Task: estimate the HSE06 hybrid DFT result for rhombohedral KTbO<sub>2</sub> (potassium terbium oxide) (R-3m).
Answer: average volume per atom 16.3 Å³ per atom

Q: What does r²SCAN+rVV10 give for AsTeSe (C2/m)?
A: The density ρ is 5.72 g cm⁻³, the signed distance to the hull of all other phases (positive above) is 63 meV atom⁻¹, the cohesive energy E<sub>c</sub> is 2.77 eV/atom and the density of states at the Fermi level is 0.06 per eV per atom.

Task: estimate the r²SCAN+U result for orthorhombic Ba<sub>2</sub>Cu<sub>3</sub>O<sub>5</sub> (barium copper oxide) (Cmmm).
Answer: rigidity modulus 50 GPa and Young's modulus E 129 GPa

Q: What does Boltzmann equation in r²SCAN+rVV10, with Zn's mass set to 112.4 give for chalcopyrite As<sub>2</sub>SiZn (temperature: 300, mass of: Zn, mass: 112.4)?
A: The relative coherence contribution to the lattice thermal conductivity at room temperature (BTE, r2SCAN, one element's mass changed) is 0.84 %, the four-phonon scattering fraction for heat-carrying modes at room temperature from the Boltzmann transport equation with r2SCAN and an altered atomic mass for one element is 8.6 %, the phonon mean free path at 50% cumulative lattice thermal conductivity at room temperature (BTE, r2SCAN, one element's mass changed) is 304.2 nm, the a-axis lattice thermal conductivity κ<sub>lat</sub> at room temperature with mass substitution on one element (r2SCAN, phonon BTE) is 14.69 W/m·K, the phonon thermal conductivity along the b axis at room temperature from r²SCAN Boltzmann transport calculations with the mass of one atomic species modified is 14.69 W/m·K and the c-axis lattice thermal conductivity at room temperature from the Boltzmann transport equation in r2SCAN with the atomic mass of one element altered is 14.02 W/m·K.

Q: What does r2SCAN meta-GGA give for a (100)-oriented monoclinic ordered ZnGe<sub>0.5</sub>Si<sub>0.5</sub>N<sub>2</sub> surface (P2<sub>1</sub>)?
A: The surface energy is 2.01 J m⁻².

Q: What does r2SCAN meta-GGA give for orthorhombic intermetallic TaIr (Pmma)?
A: The B<sub>0</sub> is 292 GPa.

Q: What does anisotropic Eliashberg theory in r²SCAN give for TiP-type HfP (P63/mmc)?
A: The superconducting transition temperature from anisotropic Eliashberg theory with the r2SCAN functional is 0.0 K.

Q: What does r2SCAN meta-GGA give for orthorhombic Ag<sub>2</sub>BiO<sub>3</sub> (silver bismuth oxide) (Pnn2)?
A: The net spin moment is 0.00 μB/atom.

As measured, Ga0.2Al0.8Sb (alloy, F-43m) has a band gap of 1.49 eV (300 K, cast ingot, p-type 8.6e17 to 2.8e18 cm-3, optical).
Task: estimate the HSE06 with spin-orbit coupling result for orthorhombic ordered Ga<sub>0.2</sub>Al<sub>0.8</sub>Sb (Imm2).
Answer: CB-edge spin splitting Δ<sub>c</sub> from HSE06 4 meV, E<sub>g</sub> (HSE06+SOC) 1.38 eV, VBM spin splitting (HSE06) 0.000 meV, VBM k-linear spin-splitting strength (HSE06+SOC) 0.0304 eV Å, E<sub>g</sub>^dir − E<sub>g</sub> (HSE06+SOC) 0.26 eV and ΔE<sub>valley</sub> (VBM, HSE06) 0.000 meV

Task: estimate the HSE06 hybrid DFT result for tetragonal ZnBeSe<sub>2</sub> (zinc beryllium selenide) (I-42d).
Answer: theoretical smallest valence-to-conduction band separation at the same k-point 3.61 eV and theoretical band gap with SOC 3.47 eV

Q: What does strained cells' levels (r²SCAN, without spin-orbit coupling) give for epsilon-Lu<sub>2</sub>S<sub>3</sub>?
A: The deformation potential E<sub>def</sub> of the valence band is 2.1 eV.

Q: What does r²SCAN with the gap of HSE06, with independent particles give for monoclinic MgBe<sub>2</sub>Se<sub>3</sub> (magnesium beryllium selenide) (Cc)?
A: The film extinction coefficient at 532 nm is 0.00 and the thin-film refractive index (n) at λ = 532 nm is 2.37.